First-principles data

Q: What does PET-MAD-S 1.6 (machine-learned potential) give for InTlFrCl3 (space group Cmmm) (remark: doubtful: the cell and its end members may not have kept one structure)?
A: The mixing enthalpy with respect to I4/mmm FrTl2Cl3 and I4/mmm FrIn2Cl3 is 1.087 meV atom⁻¹.